First-principles data

r2SCAN meta-GGA predicts that Y2Co7 (space group R-3m) has a theoretical electronic band gap of 0.00 eV.
r²SCAN+rVV10 gives CuZn2ScO4 (space group P-3m1) a theoretical electronic band gap of 1.64 eV.